First-principles data

Compound, Space group, Case, Theory, Remark, Result
InGaZnO₄, #10, "nearest-neighbor Si_Ga–Vac_In pair, q = -2 defect on the In lattice site with d(In–O) = 2.15–2.21 Å (×6), Ga/Zn row-ordered model", DFT (r2SCAN), such values missed their lab check, initial-state O 1s binding-energy shift from the perfect crystal (one atom 3.1 Å from the defect's centre) -1.66 eV; initial-state O 1s binding-energy shift from the perfect crystal (one atom 3.3 Å from the defect's centre) -1.42 eV; initial-state O 1s binding-energy shift from the perfect crystal (one atom 4.1 Å from the defect's centre) -1.46 eV; initial-state O 1s binding-energy shift from the perfect crystal (one atom 4.3 Å from the defect's centre) -0.95 eV
monoclinic HfO₂, -, "Ir_Hf, in the q = -3 charge state", DFT (r2SCAN), such values missed their lab check, "initial-state O 1s binding-energy shift from the perfect crystal (one atom 2.0 Å from the defect's centre, the lower in value of 2 sorts there) -0.48 eV; initial-state O 1s binding-energy shift from the perfect crystal (one atom 2.0 Å from the defect's centre, the higher in value of 2 sorts there) -0.42 eV; initial-state O 1s binding-energy shift from the perfect crystal (one atom 2.1 Å from the defect's centre, the lower in value of 2 sorts there) -0.43 eV; initial-state O 1s binding-energy shift from the perfect crystal (one atom 2.1 Å from the defect's centre, the higher in value of 2 sorts there) -0.30 eV; initial-state O 1s binding-energy shift from the perfect crystal (one atom 3.1 Å from the defect's centre, the 3rd highest in value of 3 sorts there) -1.19 eV; initial-state O 1s binding-energy shift from the perfect crystal (one atom 3.1 Å from the defect's centre, the 2nd highest in value of 3 sorts there) -1.13 eV"
wurtzite ZnO, P63mc, "Sn on Zn's site next to a vacancy of O, charge +2", DFT (r2SCAN), such values missed their lab check, initial-state O 1s binding-energy shift from the perfect crystal (mean over 3 atoms 2.5 Å from the defect's centre) 1.33 eV; initial-state O 1s binding-energy shift from the perfect crystal (one atom 3.0 Å from the defect's centre) 1.04 eV; initial-state O 1s binding-energy shift from the perfect crystal (mean over 3 atoms 3.3 Å from the defect's centre) 0.96 eV; initial-state O 1s binding-energy shift from the perfect crystal (mean over 2 atoms 3.7 Å from the defect's centre) 0.92 eV; initial-state O 1s binding-energy shift from the perfect crystal (mean over 2 atoms 3.9 Å from the defect's centre) 0.91 eV
bixbyite In₂O₃, -, "Br_O, in the q = +1 charge state", DFT (r2SCAN), such values missed their lab check, "initial-state O 1s binding-energy shift from the perfect crystal (one atom 3.4 Å from the defect's centre, the lower in value of 2 sorts there) 0.32 eV; initial-state O 1s binding-energy shift from the perfect crystal (one atom 3.4 Å from the defect's centre, the higher in value of 2 sorts there) 0.47 eV; initial-state O 1s binding-energy shift from the perfect crystal (mean over 2 atoms 3.6 Å from the defect's centre) 0.42 eV; initial-state O 1s binding-energy shift from the perfect crystal (one atom 4.4 Å from the defect's centre, the lower in value of 2 sorts there) 0.48 eV; initial-state O 1s binding-energy shift from the perfect crystal (one atom 4.4 Å from the defect's centre, the higher in value of 2 sorts there) 0.61 eV; initial-state O 1s binding-energy shift from the perfect crystal (one atom 4.6 Å from the defect's centre) 0.55 eV"
monoclinic ZrO2, P21/c, "F on O's site next to a vacancy of O, charge -1, on the O site with 4 Zr at 2.15 to 2.27 Å and the O site with 3 Zr at 2.05 to 2.16 Å", DFT (r2SCAN), such values missed their lab check, initial-state O 1s binding-energy shift from the perfect crystal (one atom 2.0 Å from the defect's centre) -0.01 eV; initial-state O 1s binding-energy shift from the perfect crystal (one atom 2.1 Å from the defect's centre) -0.09 eV; initial-state O 1s binding-energy shift from the perfect crystal (one atom 2.9 Å from the defect's centre) -0.12 eV; initial-state O 1s binding-energy shift from the perfect crystal (one atom 3.0 Å from the defect's centre) -0.31 eV; initial-state O 1s binding-energy shift from the perfect crystal (one atom 3.2 Å from the defect's centre) -0.14 eV; initial-state O 1s binding-energy shift from the perfect crystal (one atom 3.3 Å from the defect's centre) -0.03 eV
ordered Hf₀.₅Zr₀.₅O₂, #7, "nearest-neighbor C_O–F_O pair, orthorhombic (polar), alternately stacked (001) planes of Hf and Zr, defect charge -1, first site: O–Hf 2.12–2.24 Å (×2) and O–Zr 2.15–2.26 Å (×2), second site: O–Zr 2.03–2.16 Å (×2) and O–Hf 2.13 Å (×1)", DFT (r2SCAN), such values missed their lab check, "initial-state O 1s binding-energy shift from the perfect crystal (one atom 3.3 Å from the defect's centre, the lower in value of 2 sorts there) -0.27 eV; initial-state O 1s binding-energy shift from the perfect crystal (one atom 3.3 Å from the defect's centre, the higher in value of 2 sorts there) -0.16 eV; initial-state O 1s binding-energy shift from the perfect crystal (one atom 3.5 Å from the defect's centre) -0.08 eV; initial-state O 1s binding-energy shift from the perfect crystal (one atom 3.8 Å from the defect's centre) -0.07 eV; initial-state O 1s binding-energy shift from the perfect crystal (one atom 4.1 Å from the defect's centre) -0.27 eV; initial-state O 1s binding-energy shift from the perfect crystal (one atom 4.7 Å from the defect's centre) -0.34 eV"
alpha-quartz SiO₂, #154, "nearest-neighbor As_Si–Oᵢ pair, in the q = +1 charge state", DFT (r2SCAN), such values missed their lab check, initial-state O 1s binding-energy shift from the perfect crystal (mean over 2 atoms 3.6 Å from the defect's centre) 0.57 eV; initial-state O 1s binding-energy shift from the perfect crystal (one atom 3.8 Å from the defect's centre) 0.86 eV; initial-state O 1s binding-energy shift from the perfect crystal (one atom 4.0 Å from the defect's centre) 0.82 eV
corundum (Al₂O₃), -, "nearest-neighbor N_O–Vac_O pair, in the q = +1 charge state", DFT (r2SCAN), such values missed their lab check, "initial-state O 1s binding-energy shift from the perfect crystal (one atom 2.2 Å from the defect's centre) 0.17 eV; initial-state O 1s binding-energy shift from the perfect crystal (one atom 2.4 Å from the defect's centre, the lower in value of 2 sorts there) 0.21 eV; initial-state O 1s binding-energy shift from the perfect crystal (one atom 2.4 Å from the defect's centre, the higher in value of 2 sorts there) 0.59 eV; initial-state O 1s binding-energy shift from the perfect crystal (one atom 2.9 Å from the defect's centre, the lower in value of 2 sorts there) 0.58 eV; initial-state O 1s binding-energy shift from the perfect crystal (one atom 2.9 Å from the defect's centre, the higher in value of 2 sorts there) 0.82 eV; initial-state O 1s binding-energy shift from the perfect crystal (one atom 3.1 Å from the defect's centre) 0.33 eV"
monoclinic Ga₂O₃, -, "nearest-neighbor Cl_O–N_O pair, q = 0, 3-fold and 4-fold coordinated O sites, host O–Ga bond lengths 1.84–1.94 Å and 1.87–2.07 Å, respectively", DFT (r2SCAN), such values missed their lab check, "initial-state O 1s binding-energy shift from the perfect crystal (mean over 2 atoms 2.4 Å from the defect's centre) -0.32 eV; initial-state O 1s binding-energy shift from the perfect crystal (mean over 2 atoms 2.7 Å from the defect's centre) 0.01 eV; initial-state O 1s binding-energy shift from the perfect crystal (mean over 2 atoms 3.8 Å from the defect's centre, the lower in value of 2 sorts there) -0.15 eV; initial-state O 1s binding-energy shift from the perfect crystal (mean over 2 atoms 3.8 Å from the defect's centre, the higher in value of 2 sorts there) -0.08 eV; initial-state O 1s binding-energy shift from the perfect crystal (mean over 2 atoms 3.9 Å from the defect's centre) 0.29 eV; initial-state O 1s binding-energy shift from the perfect crystal (one atom 4.4 Å from the defect's centre) 0.22 eV"
rutile TiO₂, -, "nearest-neighbor Hᵢ–Hᵢ pair, in the q = +2 charge state", DFT (r2SCAN), such values missed their lab check, initial-state O 1s binding-energy shift from the perfect crystal (one atom 3.1 Å from the defect's centre) -0.10 eV; initial-state O 1s binding-energy shift from the perfect crystal (one atom 3.3 Å from the defect's centre) -0.05 eV; initial-state O 1s binding-energy shift from the perfect crystal (one atom 3.4 Å from the defect's centre) -0.05 eV; initial-state O 1s binding-energy shift from the perfect crystal (one atom 3.5 Å from the defect's centre) 0.17 eV; initial-state O 1s binding-energy shift from the perfect crystal (one atom 3.6 Å from the defect's centre) -0.02 eV; initial-state O 1s binding-energy shift from the perfect crystal (one atom 3.8 Å from the defect's centre) -0.10 eV